Relaxed structures from a DFT study of the reaction AlH3(N(CH3)3)* → AlH3* + N(CH3)3* on Al-terminated θ-CuAl2(001) precovered with 1.1 iPr-amd per nm²

They can include metastable forms and reference structures, such as a clean host or a free molecule. Learned potentials proposed many of the starting structures, and made any amorphous part.

A slab (Al80C16Cu30H34N4), relaxed in rev-vdW-DF2 with the first 60 atoms held:
164
Lattice="13.5152 0 0 0 13.5152 0 0 0 25" pbc="T T F"
Al 2.275 0.068 6
Al 5.474 0.428 6
Al 13.447 2.275 6
Al 3.131 2.635 6
Al 7.681 2.771 6
Al 10.88 3.131 6
Al 5.338 4.978 6
Al 8.537 5.338 6
Al 13.087 5.474 6
Al 2.771 5.834 6
Al 10.744 7.681 6
Al 0.428 8.041 6
Al 4.978 8.177 6
Al 8.177 8.537 6
Al 2.635 10.384 6
Al 5.834 10.744 6
Al 10.384 10.88 6
Al 0.068 11.24 6
Al 8.041 13.087 6
Al 11.24 13.447 6
Cu 0 0 7.218
Cu 9.461 1.352 7.218
Cu 5.406 2.703 7.218
Cu 1.352 4.055 7.218
Cu 10.812 5.406 7.218
Cu 6.758 6.758 7.218
Cu 2.703 8.109 7.218
Cu 12.164 9.461 7.218
Cu 8.109 10.812 7.218
Cu 4.055 12.164 7.218
Al 3.987 0.924 8.435
Al 7.186 1.284 8.435
Al 11.736 1.419 8.435
Al 1.419 1.779 8.435
Al 9.393 3.627 8.435
Al 12.591 3.987 8.435
Al 3.627 4.122 8.435
Al 6.826 4.482 8.435
Al 1.284 6.33 8.435
Al 4.482 6.69 8.435
Al 9.033 6.826 8.435
Al 12.232 7.186 8.435
Al 6.69 9.033 8.435
Al 9.889 9.393 8.435
Al 0.924 9.529 8.435
Al 4.122 9.889 8.435
Al 12.096 11.736 8.435
Al 1.779 12.096 8.435
Al 6.33 12.232 8.435
Al 9.529 12.591 8.435
Cu 0 0 9.653
Cu 9.461 1.352 9.653
Cu 5.406 2.703 9.653
Cu 1.352 4.055 9.653
Cu 10.812 5.406 9.653
Cu 6.758 6.758 9.653
Cu 2.703 8.109 9.653
Cu 12.164 9.461 9.653
Cu 8.109 10.812 9.653
Cu 4.055 12.164 9.653
Al 5.503 0.413 10.798
Al 13.428 2.296 10.766
Al 3.12 2.6 10.778
Al 7.705 2.789 10.815
Al 10.903 3.147 10.777
Al 5.299 4.986 10.804
Al 8.528 5.33 10.802
Al 13.062 5.48 10.827
Al 2.751 5.83 10.818
Al 10.719 7.685 10.811
Al 0.4 8.007 10.766
Al 4.964 8.214 10.794
Al 8.156 8.541 10.828
Al 5.807 10.738 10.781
Al 10.404 10.934 10.783
Al 0.108 11.238 10.777
Al 8.042 13.097 10.825
Al 2.265 0.038 10.871
Al 2.633 10.398 10.852
Al 11.277 13.478 10.893
Cu 5.438 2.721 12.114
Cu 10.806 5.452 12.114
Cu 6.705 6.793 12.133
Cu 2.711 8.147 12.126
Cu 12.13 9.42 12.11
Cu 8.08 10.829 12.118
Cu 4.026 12.16 12.129
Cu 0.042 0.014 12.2
Cu 9.51 1.357 12.154
Cu 1.266 4.095 12.155
Al 1.527 1.82 13.008
Al 11.886 1.828 13.008
Al 1.119 6.454 12.968
Al 4.407 6.576 13.024
Al 6.402 9.153 13.006
Al 9.813 9.342 12.987
Al 0.894 9.641 12.973
Al 4.009 0.958 13.058
Al 7.193 1.211 13.068
Al 9.401 3.653 13.089
Al 3.586 4.083 13.097
Al 6.903 4.494 13.063
Al 8.985 6.854 13.07
Al 12.136 11.709 13.102
Al 6.3 12.243 13.101
Al 9.63 12.545 13.075
Al 12.06 7.25 13.348
Al 3.867 10.026 13.399
Al 1.834 12.12 13.392
Al 12.593 4.454 13.506
H 11.414 9.131 15.016
H 4.322 8.278 15.086
H 1.605 0.525 15.206
N 11.947 7.185 15.296
N 3.391 10.081 15.295
N 2.227 12.103 15.326
H 13.211 2.99 15.411
N 12.569 4.932 15.419
H 2.028 7.748 15.697
C 11.596 8.499 15.908
C 3.891 8.835 15.944
C 12.285 6.105 16.017
H 0.127 9.232 16.005
C 2.811 11.083 15.976
H 13.175 12.851 15.966
C 1.776 13.327 16.037
H 10.93 2.882 16.124
H 9.5 7.957 16.111
C 12.927 3.716 16.202
H 3.846 0.347 16.443
H 1.471 4.331 16.525
C 2.794 7.905 16.474
H 5.794 9.741 16.48
C 12.736 9.225 16.632
H 3.239 6.925 16.708
C 10.262 8.522 16.668
H 9.915 9.565 16.745
C 0.404 13.185 16.706
H 12.438 10.273 16.794
C 2.853 0.489 16.897
H 2.667 1.572 16.931
C 11.708 3.078 16.878
C 5.079 9.015 16.897
H 5.601 8.05 16.997
H 0.08 0.649 17.089
C 0.666 3.821 17.078
H 11.986 2.114 17.332
H 1.014 2.805 17.314
H 2.293 8.27 17.383
C 12.429 6.24 17.516
C 2.845 11.061 17.488
H 0.389 12.477 17.547
H 12.991 8.794 17.61
H 11.261 3.701 17.665
H 10.315 8.12 17.69
H 13.472 6.501 17.755
H 3.809 11.452 17.845
H 2.888 0.126 17.933
H 11.79 7.029 17.911
H 4.793 9.343 17.905
H 2.74 10.043 17.868
H 2.05 11.665 17.925
H 0.514 4.336 18.033
H 12.186 5.316 18.041
